transition-state theory on r2SCAN+rVV10 gives a single Ir adatom at a B-type step on Ir(111) with Al in every other edge site (remark: this method missed its lab check on barriers; the adatom is metastable, as it's lower once it enters or rearranges the surface; the program warned about an electronic state; the added element's arrangement is assumed) a per-path rate constant for interlayer hopping down the step at 25 °C of 0.044 s⁻¹.
transition-state theory on PBEsol gives a single Sb adatom at a square-microfacet (A-type) step on the Rh(111) surface (remark: the same calculation in r2SCAN+rVV10 missed its lab check on barriers) a per-path rate constant for interlayer hopping down the step at 25 °C of 310 s⁻¹, a per-path rate constant for interlayer hopping down the step at 100 °C of 29000 s⁻¹, a per-path rate constant for interlayer hopping down the step at 250 °C of 5e+06 s⁻¹ and a per-path rate constant for interlayer hopping down the step at 400 °C of 8.8e+07 s⁻¹.